{"compound": "yttrium telluride (Y5Te3)", "space_group": "Pnma", "method": "DFT (r2SCAN)", "average volume per atom [Å³/atom]": 27.8}
{"compound": "LiPd6Pb intermetallic", "space_group": "Fm-3m", "system": "(110) face", "method": "DFT (r2SCAN)", "specific surface energy [J/m^2]": 1.35}
{"compound": "silver magnesium gallium selenide (AgMg2GaSe4)", "space_group": "I-42m", "method": "G₀W₀@r2SCAN", "one-shot GW band gap [eV]": 2.95}
{"compound": "sodium silver phosphide (Na2AgP)", "space_group": "P6_3/mmc", "method": "DFT (r2SCAN)", "compression modulus [GPa]": 42}
{"compound": "gallium tungsten selenide (Ga11WSe30)", "space_group": "P1", "method": "r2SCAN+rVV10", "density [g/cm³]": 5.12, "formation energy ΔEcp relative to the most competing phases [meV per atom]": 94, "cohesion energy [eV per atom]": 3.33}
{"compound": "Zr6CoBi2 intermetallic", "space_group": "P-62m", "method": "DFT (r2SCAN)", "compression modulus [GPa]": 113}
{"compound": "wurtzite-stannite Cu2ZnGeS4", "space_group": "Pmn21", "method": "a calculation of effective masses (r2SCAN on HSE06+D3's structure, without spin-orbit coupling)", "energy separation between the CBM and the opposite-spin conduction band edge [eV]": 0.00, "splitting between the lowest and next conduction bands at the conduction band minimum [eV]": 0.48, "closest approach in energy of the top valence band to the next lower band around the VBM [eV]": 0.13, "lowest hole effective mass in any crystal direction [m₀]": 0.42, "hole effective mass in the heaviest direction [m₀]": 2.39, "abs(Ev↑ − Ev↓) [eV]": 0.00}
{"compound": "luzonite-type In3GaAs4", "space_group": "P-43m", "system": "Co_i center", "method": "the study of a defect (r2SCAN+rVV10, against HSE06's band edges)", "defect formation energy (DFE) with EF at the center of the band gap, under defect-favoring growth conditions [eV]": 1.60, "midgap interstitial formation energy E_form relative to the elemental phase [eV]": 1.60}
{"compound": "hafnium titanium silicide (Hf2TiSi2)", "space_group": "P4/mbm", "method": "DFT (PBEsol)", "shear modulus G [GPa]": 105, "Young's modulus of elasticity [GPa]": 258}
{"compound": "FeB-type YNi", "space_group": "Pnma", "method": "DFT (r2SCAN)", "remark": "another defect is cheaper", "lowest antisite pair formation energy [eV]": 4.22}
{"compound": "Cu3Ti-type Cu3Sn", "system": "Cl_i center", "method": "DFT (r2SCAN)", "lattice volume expansion due to a single chlorine interstitial [Å³]": 37.4, "ΔM_tot of the cell on adding one Cl atom [μB]": 0.00}
{"compound": "CaPd3Ga2 intermetallic", "space_group": "P6/mmm", "system": "neutral V_Ga center, Ga-rich limit", "method": "DFT (r2SCAN)", "ΔEf [eV]": 1.98}
{"compound": "cadmium zinc telluride (CdZnTe2)", "space_group": "I-42d", "system": "Ag_i center", "method": "the study of a defect (r2SCAN+rVV10, against HSE06's band edges)", "defect formation energy (DFE) with EF at the center of the band gap, under defect-favoring growth conditions [eV]": 1.14, "midgap interstitial formation energy E_form relative to the elemental phase [eV]": 1.14}
{"compound": "potassium praseodymium oxide (KPrO2)", "space_group": "R-3m", "method": "DD-r2SCANH", "remark": "4f levels left out", "Eg^dir − Eg (DD-r2SCANH) [eV]": 0.03}
{"compound": "platinum germanide (Pt3Ge2)", "space_group": "Pnma", "system": "Zn_i center", "method": "DFT (r2SCAN)", "ΔM_tot of the cell on adding one Zn atom [μB]": 0.00}
{"compound": "CeRu4Sb12", "space_group": "Im-3", "system": "(110) surface", "method": "DFT (PBEsol)", "work function φ [eV]": 4.35}